reaction Ru(Me-amd)2(CO)2* → Ru(Me-amd)(CO)2* + Me-amd* on Ru(10-15) precovered with 5.9 O per nm², 1.69 nm² cell, Me-amd: N,N'-dimethylacetamidinate
functional: harmonic transition-state theory on RPBE//rev-vdW-DF2
remark: the layer rearranges into a higher form than its reference, and a lower one may exist; the search may have missed a lower arrangement of the layer; may be too fast, as any rise to the separated fragments isn't counted
log10 of the reactive sticking coefficient at 300 °C, neglecting site blocking by the layer: -17.0

reaction Ir(MeCp)(chd)* → Ir(chd)* + (MeCp)* on Ir(211) precovered with 7.7 NH per nm², 1.82 nm² cell, chd: 1,3-cyclohexadiene
functional: harmonic transition-state theory on rev-vdW-DF2
remark: this method missed its lab check on clean surfaces' barriers; the barrier may be far too high, as the path may not begin at the reactant's lowest pose; may be too fast, as any rise to the separated fragments isn't counted
log10 of the reactive sticking coefficient at 300 °C, neglecting site blocking by the layer: 0.0